Calculated properties

Compound & Symmetry & System & Theory & Remark & Vertical emission energy if radiative (electron capture at charge -1) [eV] & Vertical photoionization energy (electron release from charge -2) [eV] \\
\hline
monoclinic HfO2 & P21/c & interstitial O, net spin 1 μB at charge -1 and 0 μB at charge -2 & HISS & one charge is never the lowest (negative U); such values missed their lab check & 1.91 & 5.68 \\